DFT results

| crystal | symmetry | system | method | remark | result |
|---|---|---|---|---|---|
| Ce4N2Se3 | - | (110) film, about 8 Å thick | DFT-PBEsol | - | cell length a 6.305 Å; b 8.082 Å; mean nearest-neighbour distance 2.435 Å; vertical height h between the lowest and highest atoms 7.589 Å |
| Hf2Ta2TeSe | Imma | - | r2SCAN-L | - | electronic density of states near the Fermi level (within about 0.4 eV) 0.584 states/eV per atom |
| Sr2Ca2In2N | I4_1/amd | (110) surface, 7.3 Å film | DFT-HSE06 | doubtful: it includes the strain energy of another functional's geometry | γ_surf 0.74 J/m2 |
| Te2SeSO8 | Cm | - | MACE-MPA-0 (machine-learned potential) | - | highest phonon frequency at q = 0 for the cell used in the calculation 843.5 cm⁻¹; ΔH_mix relative to TeSeO4 (Ima2) and TeSO4 (Ima2) -1.165 meV atom⁻¹ |
| LaNiGeN | P4/nmm | (100) surface, 7.6 Å film | DFT-PBEsol | - | electronic density of states near the Fermi level (within about 0.2 eV) 0.559 states/eV per atom |
| Hg2ZnSeTe2 | Cm | (010) surface, 6.6 Å film | HSE03 | - | conduction band minimum below the vacuum level 3.95 eV |
| La8GeTe4S3 | R-3m | neutral S vacancy, 32-atom cell, from the pure elements | PET-OMat-S (machine-learned potential) | - | formation enthalpy 4.94 eV |
| YSI | Pmmn | sheet, 2 layers | HISS | - | ionization energy 7.66 eV |
| Ta5W3 | P4/mmm | - | r2SCAN+SOC | - | ΔHf -0.08 eV per atom |
| Ta3Cr8Ga | P3m1 | neutral Cr vacancy (site 2 of 4), 36-atom cell | DFT-HSE06 | - | electronic density of states near the Fermi level (within about 0.4 eV) 0.520 states/eV per atom |
| ScGa | Cmcm | (100) surface, 7.9 Å film | DFT-PBEsol | - | work function Φ 3.52 eV |
| InGa2Al2B3P8 | P2 | - | DFT (LDA) | doubtful: it includes the strain energy of another functional's geometry | ΔHf -0.21 eV per atom |
| Sr2Zr3O8 | C2/m | - | r2SCAN+D3(BJ) | - | me* 1.28 m₀ |
| ordered InTe0.5S0.5 | R3m | - | rVV10 | - | atomic volume 32.3 Å³ per atom |
| SnGeO4 | Pmmm | (100) surface, 7.6 Å film | HSE03 | - | calculated band gap 1.83 eV |
| CaBiS2Br | C2/m | - | r2SCAN+D3(BJ)+SOC | - | calculated min. direct gap 1.935 eV |
| Cd2SnGeAs4 | I-4 | neutral V(Cd) center (site 1 of 2), 32-atom cell | DFT-HSE06 | - | calculated largest energy gap near the Fermi level 0.494 eV; calculated electronic gap between occupied and empty levels 0.000 eV |
| LiCaBi | Pnma | (100) surface, 11.5 Å film | DFT (LDA) | doubtful: the cell's symmetry or starting geometry may have kept it from a lower structure | conduction band minimum below the vacuum level 3.15 eV |
| Ba2Pd6GaAs | R-3m | neutral Pd vacancy, 30-atom cell, from the pure elements | DFT-HSE06 | doubtful: it includes the strain energy of another functional's geometry | formation enthalpy 1.20 eV |
| Li2MgMnF6 | R3 | Cd substituting for Li (site 1 of 2), 1 in 8 | WC | doubtful: the moment doesn't fit the electron count, so bands are partly filled on this k-mesh | calculated largest energy gap near the Fermi level 1.223 eV; calculated electronic gap between occupied and empty levels 0.000 eV |
| CaYAsS | R3m | - | DFT-HSE06 | - | cell length a 4.088 Å; lattice parameter c 20.09 Å; calculated density 4.043 g/cm3; mean nearest-neighbour distance 2.867 Å; average distance d_avg from As to the 6 nearest atoms 2.882 Å |
| La2FeZnO6 | R-3 | neutral Fe-on-Zn antisite, 40-atom cell, from the pure elements | DFT-r2SCAN | - | formation enthalpy -0.58 eV |
| Si2OSe3 | C2/m | - | DFT-r2SCAN | - | hole conductivity effective mass (directional harmonic mean) 1.852 m₀ |
| CsCO3 | R-3c | neutral V(C) center, 40-atom cell | B3LYP | - | maximum local spin moment 0.234 Bohr magnetons |